First-principles data

Task: estimate the r2SCAN meta-GGA result for W at the (10$\bar{1}$2)[1$\bar{2}$10] symmetric tilt grain boundary of hcp Ru (substituting for Ru 1.9 Å from the boundary plane, one solute atom per 0.69 nm²) (remark: this method missed its lab check).
Answer: segregation energy from a substitutional site in bulk Ru (negative if bound) -0.05 eV